NiAlCl<sub>6</sub> [C2/m, No. 12] by r²SCAN+rVV10 -> magnetic moment per atom 0.12 μ_B/atom
FePd2PtNi4 [Pmmm] by v2-sregTM -> magnetic moment per atom 0.86 μ_B/atom